[HSE] (110) cubic K2Sn2O3 surface in I2_13, no. 199, terminated by half a plane of O over O and K2Sn2, from the bulk band edges: conduction band minimum below the vacuum level = 2.02 eV
[HSE] monoclinic HfO2 in P21/c, Lu on Hf's site next to Sr on Hf's site: net spin moment at charge -3 = 0 μ_B
[HSE] (100) triclinic BaCoP2O7 surface in P-1, no. 2, terminated by O over O and BaCoO, from the bulk band edges: VBM depth below vacuum = 7.29 eV
[r2SCAN+rVV10 with HSE06 band edges] cubic ordered Mg0.25Hg0.75Se in P-43m, no. 215, point defect H_{i}: charge-state transition level (0/+) referenced to the VBM = 0.76 eV, charge-state transition level (0/+) under the CBM = 0.00 eV
[HSE] (001) triclinic C10H8N14Zn surface in P-1, no. 2, terminated by H over N, from the bulk band edges: conduction band minimum below the vacuum level = 2.27 eV
[r²SCAN] (010) orthorhombic YWN3 surface in Ama2, no. 40, terminated by N over W: out-of-plane displacement of outer nitrogen atoms (positive away from the slab centre) = 0.03 Å
[r2SCAN+rVV10 with HSE06 band edges] monoclinic LaBi3Se6 in P2_1/m, no. 11, point defect N_{Se}, Wyckoff position 2e at (0.97, 0.25, 0.11) (remark: further charges may be stable): number of unpaired electrons in the +2 charge state = 1, number of unpaired electrons in the -1 charge state = 0.00
[r2SCAN+rVV10 with HSE06 band edges] triclinic antimony trisulfide in P-1, no. 2, point defect F_{S}, Wyckoff 2i, x = 0.06, y = 0.09, z = 0.38, growth conditions giving the defect its lowest formation energy: ΔHf (EF = E_VBM + Eg/2) = 0.75 eV
[r2SCAN+rVV10] Sr(ClO4)2·4H2O in P-1: closest H–O contact distance = 0.96 Å, closest Cl–O contact distance = 1.43 Å, closest Sr–O contact distance = 2.52 Å
[r2SCAN+rVV10 with HSE06 band edges] C14H10N6S4Zn in P21212, C vacancy, site 4c at 0.1 0.3 0.12 (remark: further charges may be stable): ZPL position for electron capture by a center of charge +1 = 2.15 eV, dFC (electron capture, initial charge state +1) = 0.37 eV, average phonon energy for electron capture in charge state +1 = 115 meV, classical barrier for nonradiative electron capture in the +1 charge state = 2.17 eV, emission peak energy for radiative electron capture in charge state +1 = 1.79 eV, FWHM at 300 K of the luminescence from electron capture by a centre of charge +1 = 0.49 eV
[r²SCAN] RbGaCr2O8 in C2/m, self-trapped hole: self-trapping energy = 0.38 eV, level energy relative to the VBM (E − E_VBM) = 1.05 eV, lattice deformation energy = 0.67 eV
[HSE] (010) olivine iron phosphate surface, terminated by O over FePO2, from the bulk band edges: VBM depth below vacuum = 9.56 eV
[CCSD(T) embedded in RPA+] alumina, vacancy-mediated C diffusion on the O sublattice, corundum, q = -2 (remark: At the highest saddle the closed shell isn't the lowest electronic state; this method missed its lab check): activation energy for 3D migration = 5.15 eV
[r2SCAN+rVV10 with HSE06 band edges] tetragonal ordered Ba0.5Ca0.5Te2 in P4/nbm, no. 125, point defect V_{Ba}, at the allowed chemical potentials that minimize its formation energy (remark: further charges may be stable): E_f(q = -2, EF = E_VBM) = 0.71 eV
[r²SCAN] (110) orthorhombic Ca2Pt2ZnAl surface in Ibam, no. 72, terminated by Pt over Ca: γ_avg = 0.99 J/m², mean tensile surface stress τ (in-plane average) = 0.8 N/m
[r²SCAN] (100) tetragonal PrOsPO surface in P4/nmm, no. 129, terminated by PrOsPO over PrOsPO: surface energy γ = 1.68 J/m²
[DD-RSH-CAM] tetragonal Sr6Al7O16F in I-42d, no. 122, point defect F_{O}, Wyckoff position 16e at (0.07, 0.19, 0.31) (remark: further charges may be stable): charge-state transition level (−/+) referenced to the VBM = 6.79 eV, charge-state transition level (−/+) under the CBM = 0.91 eV
[r2SCAN with HSE06 band edges] β-germanium nitride in P6_3/m, no. 176, point defect Ge_{i} (remark: further charges may be stable): number of unpaired electrons in the +2 charge state = 0.00, number of unpaired electrons in the +1 charge state = 1, number of unpaired electrons in the 0 charge state = 0.00
[HSE] (011) orthorhombic yttrium metaborate surface in Ibam, no. 72, terminated by O over O and B, from the bulk band edges: conduction band minimum below the vacuum level = 1.97 eV
[r2SCAN with HSE06 band edges] monoclinic Al4GeO8 in C2/m, no. 12 (remark: only lower bounds): p-type doping limit above the VBM = 1.79 eV
[r2SCAN with HSE06 band edges] monoclinic ordered ZnGeAs0.5P1.5 in C2, no. 5, point defect Fe_{Zn}, at the allowed chemical potentials that minimize its formation energy: E_f(q = +2, EF = E_VBM) = 1.32 eV, E_f(q = +1, EF = E_VBM) = 0.96 eV, E_f(q = 0, EF = E_VBM) = 1.11 eV, E_f(q = -1, EF = E_VBM) = 2.06 eV, E_f(q = -2, EF = E_VBM) = 4.10 eV, E_f(q = -3, EF = E_VBM) = 6.42 eV
[HSE] MnPO4·H2O in C2/c, (010) surface, ending in 2 O over 2 H and P, from the bulk band edges: VBM depth below vacuum = 9.12 eV
[r2SCAN with HSE06 band edges] Zn2SnSiN4 in Pmn21, Ni on Sn's site, in equilibrium with the phases into which the crystal would decompose (remark: further charges may be stable): E_f(q = +2, EF = E_VBM) = 3.48 eV, E_f(q = +1, EF = E_VBM) = 3.40 eV, E_f(q = 0, EF = E_VBM) = 3.88 eV, E_f(q = -1, EF = E_VBM) = 5.02 eV, E_f(q = -2, EF = E_VBM) = 7.37 eV
[r2SCAN+rVV10] (100) anti-Th3P4-type La4Sb3 surface, terminated by half a plane of Sb over 2 La: isotropic surface stress f (tensile positive) = 0.6 N/m